Sr2TiO4 (Ruddlesden-Popper) ((001) film clamped to the lattice of SrMoO3, space group Fmm2, the ideal Ruddlesden-Popper cell's axes a ≤ b, single domain at 0 K and fixed strain) was studied in r2SCAN+rVV10 with PBEsol's Born charges and ε∞ (remark: this method missed its lab check; functionals disagree on how polar it is; the cell is polar, so this may be a frozen ferroelectric's response), where its lowest principal static k-value equals 17.0, its second-largest principal static dielectric constant equals 409 and its highest principal value of the static permittivity tensor equals 860. Within r2SCAN+rVV10 with PBEsol's Born charges and ε∞, a BaTiO3-based perovskite alloy with 1 Al on the Ti sublattice and 1 F on the O sublattice per 8 formula units (lowest-energy ordering found, stress-free Cm structure, pseudocubic setting with a ≤ b ≤ c, clamped single-domain response at 0 K) (remark: this method missed its lab check; functionals disagree over twofold along one direction; the cell is polar, so this may be a frozen ferroelectric's response) is found to have a lowest principal static k-value of 25.6, a second-largest principal static dielectric constant of 129 and a highest principal value of the static permittivity tensor of 163. anatase TiO2:Er (2 Er replacing Ti, 1 O vacancy, 16-formula-unit cell) (minimum-energy configuration among those examined, no residual stress, sp. gr. P1, anatase parent-cell axes (a ≤ b), monodomain at constant strain and 0 K) was studied in r2SCAN+rVV10 with PBEsol's Born charges and ε∞ (remark: this method missed its lab check; the anatase cell is probably only metastable; functionals disagree on whether it's polar; the cell is polar, so this may be a frozen ferroelectric's response), where its lowest principal static k-value equals 23.7, its second-largest principal static dielectric constant equals 47.6 and its highest principal value of the static permittivity tensor equals 58.0. Within PBEsol, TiO2 (anatase, 8 f.u. cell, 6 Sn in place of Ti) (single SQS cell of C2/m symmetry, stress-free lattice, ideal anatase axes chosen so that a ≤ b, single domain, mechanically clamped response at 0 K) (remark: the same calculation in r2SCAN+rVV10 missed its lab check) is found to have a lowest principal static k-value of 10.8, a second-largest principal static dielectric constant of 14.7 and a highest principal value of the static permittivity tensor of 16.0. (Y, Mo) co-doped rutile TiO2 with 2 Y and 1 Mo on Ti sites in 8 formula units (minimum-energy arrangement among those tried, cell and ions relaxed to zero stress, Imm2, a ≤ b along the undistorted rutile axes, single-domain state, fixed cell, 0 K) was studied in r2SCAN+rVV10 with PBEsol's Born charges and ε∞ (remark: this method missed its lab check; the cell is polar, so this may be a frozen ferroelectric's response; undoped rutile TiO2 comes out much too soft), where its lowest principal static k-value equals 16.7, its second-largest principal static dielectric constant equals 33.2 and its highest principal value of the static permittivity tensor equals 64.9. Within PBEsol, Ce-doped rutile TiO2 (4 Ce replacing Ti in 8 formula units) (one quasi-random cell, stress-free, space group P1, the ideal rutile cell's axes a ≤ b, single domain at 0 K and fixed strain) (remark: the same calculation in r2SCAN+rVV10 missed its lab check; the rutile cell is partly reconstructed; the cell is polar, so this may be a frozen ferroelectric's response; undoped rutile TiO2 comes out much too soft) is found to have a lowest principal static k-value of 25.9, a second-largest principal static dielectric constant of 39.3 and a highest principal value of the static permittivity tensor of 42.4. Within PBEsol, (N, F) co-doped rutile TiO2 with 1 N and 1 F on O sites in 8 formula units (stress-free monoclinic cell (Cm), most stable ordering examined, axes of the rutile prototype with a ≤ b, constant-strain values for one domain at 0 K) (remark: the same calculation in r2SCAN+rVV10 missed its lab check; the cell is polar, so this may be a frozen ferroelectric's response; undoped rutile TiO2 comes out much too soft) is found to have a lowest principal static k-value of 93.5, a second-largest principal static dielectric constant of 132 and a highest principal value of the static permittivity tensor of 238. TiO2 in the rutile structure with Sc on 4 of the Ti sites and vacancies on 2 of the O sites in 8 formula units (most stable configuration found, fully relaxed cell, P1 symmetry, parent rutile axes a ≤ b, monodomain response at 0 K and fixed strain) was studied in PBEsol (remark: the same calculation in r2SCAN+rVV10 missed its lab check; the rutile cell is probably only metastable; undoped rutile TiO2 comes out much too soft), where its lowest principal static k-value equals 21.4, its second-largest principal static dielectric constant equals 24.4 and its highest principal value of the static permittivity tensor equals 27.3. Within LDA, rock-salt MgO with 4 Be for Mg in 16 formula units (one quasi-random cell, (001) film at -1% biaxial strain, space group P1, pseudocubic axes a ≤ b, single domain at 0 K and fixed strain) (remark: the same calculation in r2SCAN+rVV10 missed its lab check; r2SCAN+rVV10 misses the rise in permittivity seen in real (Be,Mg)O films) is found to have a lowest principal static k-value of 8.33, a second-largest principal static dielectric constant of 9.20 and a highest principal value of the static permittivity tensor of 12.2. rutile TiO2 with 1 N for O and 1 interstitial H in 16 formula units (lowest arrangement found, stress-free, space group Cm, the ideal rutile cell's axes a ≤ b, single domain at 0 K and fixed strain) was studied in r2SCAN+rVV10 with PBEsol's Born charges and ε∞ (remark: this method missed its lab check; the rutile cell can't hold a distortion that may lower it; the cell is polar, so this may be a frozen ferroelectric's response; undoped rutile TiO2 comes out much too soft), where its lowest principal static k-value equals 140, its second-largest principal static dielectric constant equals 216 and its highest principal value of the static permittivity tensor equals 307. Within PBEsol, a rutile (100) TiO2/HfO2 SL (1 and 1 cation planes in turn, stress-free, space group Cmm2, the ideal rutile cell's axes, single domain at 0 K and fixed strain) (remark: the same calculation in r2SCAN+rVV10 missed its lab check; the cell is polar, so this may be a frozen ferroelectric's response; its symmetry isn't settled; undoped rutile TiO2 comes out much too soft) is found to have a lowest principal static k-value of 28.7, a second-largest principal static dielectric constant of 36.6 and a highest principal value of the static permittivity tensor of 39.2. SrZrO3 (perovskite) ((111)-oriented film under +2% biaxial strain, space group P21/c, pseudocubic axes with a ≤ b ≤ c, single domain, 0 K, constant strain) was studied in r2SCAN+rVV10 with PBEsol's Born charges and ε∞ (remark: not checked against measurements), where its lowest principal static k-value equals 34.5, its second-largest principal static dielectric constant equals 40.4 and its highest principal value of the static permittivity tensor equals 44.2. a SrTiO3-based perovskite alloy with 1 La on the Sr sublattice and 1 Al on the Ti sublattice per 4 formula units (lowest arrangement found, (110) film at -2% biaxial strain, space group Pm, pseudocubic axes a ≤ b, single domain at 0 K and fixed strain) was studied in LDA (remark: the same calculation in r2SCAN+rVV10 missed its lab check; for one orientation of the dopants; the cell is polar, so this may be a frozen ferroelectric's response; omits the quantum motion that keeps real SrTiO3 non-polar), where its lowest principal static k-value equals 39.3, its second-largest principal static dielectric constant equals 61.5 and its highest principal value of the static permittivity tensor equals 77.2. Within LDA, Zr-substituted perovskite CaTiO3 (5 Zr on Ti sites per 8 formula units) (monodomain at 0 K and constant strain, one unstressed quasi-random configuration, SG P1, pseudocubic lattice parameters a ≤ b ≤ c) (remark: the same calculation in r2SCAN+rVV10 missed its lab check; the cell is polar, so this may be a frozen ferroelectric's response; r2SCAN+rVV10 overestimates undoped CaTiO3's permittivity) is found to have a lowest principal static k-value of 34.4, a second-largest principal static dielectric constant of 41.5 and a highest principal value of the static permittivity tensor of 54.6. a (001) superlattice of rutile TiO2 and SnO2 (1 and 1 cation planes in turn, stress-free, space group Cmm2, the ideal rutile cell's axes a ≤ b, single domain at 0 K and fixed strain) was studied in PBEsol (remark: the same calculation in r2SCAN+rVV10 missed its lab check; undoped rutile TiO2 comes out much too soft), where its lowest principal static k-value equals 19.5, its second-largest principal static dielectric constant equals 25.7 and its highest principal value of the static permittivity tensor equals 42.4. Within PBEsol, Zr-doped rutile TiO2 (6 Zr replacing Ti in 8 formula units) (single SQS, relaxed to zero stress, space group Cm, ideal rutile axes a ≤ b, single domain, 0 K, constant strain) (remark: the same calculation in r2SCAN+rVV10 missed its lab check; the cell is polar, so this may be a frozen ferroelectric's response; undoped rutile TiO2 comes out much too soft) is found to have a lowest principal static k-value of 34.7, a second-largest principal static dielectric constant of 47.8 and a highest principal value of the static permittivity tensor of 68.1. Within PBEsol, rutile TiO2 with 2 Al for Ti and 1 O vacancy in 16 formula units (lowest arrangement found, (110) film at +1% biaxial strain, space group Cm, the ideal rutile cell's axes a ≤ b, single domain at 0 K and fixed strain) (remark: the same calculation in r2SCAN+rVV10 missed its lab check; the rutile cell can't hold a distortion that may lower it; for one orientation of the dopants; the cell is polar, so this may be a frozen ferroelectric's response; undoped rutile TiO2 comes out much too soft) is found to have a lowest principal static k-value of 71.4, a second-largest principal static dielectric constant of 148 and a highest principal value of the static permittivity tensor of 149. LaGaO3 (perovskite) (Pnma, relaxed to zero stress, pseudocubic a ≤ b ≤ c, monodomain, T = 0 K, strain held fixed) was studied in r2SCAN+rVV10 with PBEsol's Born charges and ε∞, where its lowest principal static k-value equals 24.3, its second-largest principal static dielectric constant equals 24.7 and its highest principal value of the static permittivity tensor equals 30.3. Within r2SCAN+rVV10 with PBEsol's Born charges and ε∞, SrSnO3 (perovskite) ((001)-oriented film under -2% biaxial strain, space group P21/m, pseudocubic axes with a ≤ b, single domain, 0 K, constant strain) (remark: not checked against measurements) is found to have a lowest principal static k-value of 13.5, a second-largest principal static dielectric constant of 14.6 and a highest principal value of the static permittivity tensor of 18.8. Within PBEsol, Ruddlesden-Popper-type Sr3Ti2O7 with 1 La and 1 Al substituting for Sr and Ti, respectively, per 2 formula units (lowest arrangement found, stress-free, space group Pm, the ideal Ruddlesden-Popper cell's axes a ≤ b, single domain at 0 K and fixed strain) (remark: the same calculation in r2SCAN+rVV10 missed its lab check; functionals disagree on whether it's polar; the cell is polar, so this may be a frozen ferroelectric's response) is found to have a lowest principal static k-value of 31.4, a second-largest principal static dielectric constant of 67.9 and a highest principal value of the static permittivity tensor of 81.7. (Al, Ta) co-doped rutile TiO2 with 1 Al and 1 Ta on Ti sites in 8 formula units (lowest-energy configuration found, (110) film under +2% biaxial strain, space group P1, ideal rutile axes with a ≤ b, single domain, constant strain, 0 K) was studied in LDA (remark: the same calculation in r2SCAN+rVV10 missed its lab check; for one orientation of the dopants; the cell is polar, so this may be a frozen ferroelectric's response; undoped rutile TiO2 comes out much too soft), where its lowest principal static k-value equals 161, its second-largest principal static dielectric constant equals 220 and its highest principal value of the static permittivity tensor equals 279. Within PBEsol, Zr-doped rutile TiO2 (1 Zr replacing Ti in 8 formula units) ((001) film at +2% biaxial strain, space group P1, the ideal rutile cell's axes a ≤ b, single domain at 0 K and fixed strain) (remark: the same calculation in r2SCAN+rVV10 missed its lab check; functionals disagree on how polar it is; the cell is polar, so this may be a frozen ferroelectric's response; undoped rutile TiO2 comes out much too soft) is found to have a lowest principal static k-value of 124, a second-largest principal static dielectric constant of 182 and a highest principal value of the static permittivity tensor of 225. Within PBEsol, Ba-substituted perovskite SrTiO3 (3 Ba on Sr sites per 4 formula units) (lowest arrangement found, (001) film at +2% biaxial strain, space group Pmm2, pseudocubic axes a ≤ b, single domain at 0 K and fixed strain) (remark: the same calculation in r2SCAN+rVV10 missed its lab check; for one orientation of the dopants; the cell is polar, so this may be a frozen ferroelectric's response; omits the quantum motion that keeps real SrTiO3 non-polar) is found to have a lowest principal static k-value of 25.9, a second-largest principal static dielectric constant of 48.9 and a highest principal value of the static permittivity tensor of 121. perovskite BaZrO3 ((111) film at 0% biaxial strain, space group C2/c, pseudocubic axes a ≤ b ≤ c, single domain at 0 K and fixed strain) was studied in LDA (remark: not checked against measurements; its symmetry isn't settled), where its lowest principal static k-value equals 46.1, its second-largest principal static dielectric constant equals 50.2 and its highest principal value of the static permittivity tensor equals 50.8.